Calculated properties

## Al7P2As5 (I-4m2), neutral aluminum-on-arsenic antisite (site 2 of 3), 70-atom host supercell, chemical potentials taken from the elemental phases
r²SCAN results
formation energy: 4.24 eV

## CaF2-type uranium dinitride, (111) face, 9.0 Å thick film
PBEsol results
EA: 4.59 eV

## LiAgGa2S4 (lithium silver gallium sulfide) (I-4), zinc substituting for silver, 1-in-4 replacement
r²SCAN results
lattice parameter a: 5.648 Å
c: 10.41 Å
average of the 4 shortest interatomic distances from the doping site: 2.371 Å
volume change per atom: 0.108 %

## HgZn2S3 (R3)
HSE06 results
calculated largest eigenvalue gap in the neighborhood of the Fermi level: 2.027 eV
calculated ε(lowest unoccupied) − ε(highest occupied): 2.027 eV

## CrSi2 (chromium disilicide) (Fddd), neutral chromium-site vacancy, 36-site supercell
r²SCAN results
calculated ε(lowest unoccupied) − ε(highest occupied): 0.000 eV

## Hf2TiNbN4 (hafnium titanium niobium nitride) (R3m)
HSE06 results
calculated energy band gap: 0.00 eV

## Mg2HgSeSTe (Cm)
r2SCAN+D3(BJ) results
remark: doubtful: it includes the strain energy of another functional's geometry
enthalpy of mixing ΔH_mix from the P3m1 end members HgMg2Se2Te and HgMg2S2Te: -1.595 meV per atom

## intermetallic BaZnGa (Pnma), neutral interstitial zinc, 24-atom host supercell, chemical potentials taken from the elemental phases
r²SCAN results
formation energy: 0.84 eV

## A15 Nb3Te, iodine substituting for tellurium, 1-in-8 replacement
r2SCAN+SOC results
D(E) averaged from about 0.4 eV below to about 0.4 eV above EF: 0.517 states/eV per atom

## 2H beta-CuCNS, tantalum substituting for copper, 1-in-8 replacement
r²SCAN results
lattice parameter a: 3.764 Å
c: 11.09 Å
average distance from the dopant site to its nearest neighbor: 2.016 Å
volume change per atom: 0.263 %

## Pt2AuAg3 (P-3m1), (0001) surface, 14.1 Å film
HSE06 results
remark: doubtful
D(E) averaged from about 0.2 eV below to about 0.2 eV above EF: 0.306 states/eV per atom

## CaScAuTe3 (calcium scandium gold telluride) (P21/m), manganese substituting for scandium, 1-in-4 replacement
BEEF-vdW results
remark: doubtful: the moment doesn't fit the electron count, so bands are partly filled on this k-mesh
total spin magnetic moment of the cell: 4.354 Bohr magnetons
maximum local spin moment: 3.972 Bohr magnetons

## intermetallic Ti2NbIn (Fm-3m)
r2SCAN+rVV10 results
D(E) averaged from about 0.4 eV below to about 0.4 eV above EF: 0.899 states/eV per atom

## intermetallic Ti2ZnSn (P4/mmm), lead substituting for tin, 1-in-8 replacement
r²SCAN results
energy of substitution: 0.75 eV

## CuInW2O8 (copper indium tungsten oxide) (P2), nitrogen substituting for oxygen (site 3 of 4), 1-in-16 replacement
LDA results
calculated largest eigenvalue gap in the neighborhood of the Fermi level: 1.170 eV
calculated ε(lowest unoccupied) − ε(highest occupied): 0.000 eV

## intermetallic V3Pd4 (P6/mmm), neutral vanadium-on-palladium antisite (14-fold site), 28-site supercell
HSE12 results
D(E) averaged from about 0.4 eV below to about 0.4 eV above EF: 0.580 states/eV per atom

## Sb5Se8 (F-43m), (001) face, 17.5 Å thick film
HSEsol results
remark: doubtful: the cells may differ in a second way, such as a distortion that only some of them made, so their differences needn't come from the stated change
D(E) averaged from about 0.2 eV below to about 0.2 eV above EF: 0.191 states/eV per atom

## intermetallic FePt4 (R-3m), (10-11) face, 7.1 Å thick film
r²SCAN results
net magnetic moment μ: 0.67 μB/atom

## intermetallic La2NiGa6 (Fm-3m), (111) face, 20.4 Å thick film
BEEF-vdW results
remark: doubtful: it includes the strain energy of another functional's geometry
specific surface energy: 1.09 J m-2

## antifluorite diberyllium carbide
PBEsol results
calculated energy band gap: 1.08 eV

## Sc2In2GaN5 (scandium indium gallium nitride) (R3m), carbon substituting for nitrogen (next to 6 Sc), 6.67% C substitution
HSE06 results
calculated largest eigenvalue gap in the neighborhood of the Fermi level: 1.585 eV
calculated ε(lowest unoccupied) − ε(highest occupied): 0.000 eV

## intermetallic MnNiCd6 (P4/mmm)
PBEsol+DMFT results
highest long-lived on-site d-electron moment in the paramagnetic (PM) phase: 3.338 Bohr magnetons
largest equal-time local magnetic moment of any d shell: 3.471 Bohr magnetons

## Hf6VAs2 (P-62m), (10-10) surface, 12.7 Å film
r2SCAN+SOC results
calculated energy band gap: 0.00 eV

## Al5GaAsP5 (R3)
PET-MAD-S 1.6+D3(BJ) (machine-learned potential) results
transverse wave speed cT in a polycrystalline solid: 4.022 km/s
ΘD (elastic): 485.4 K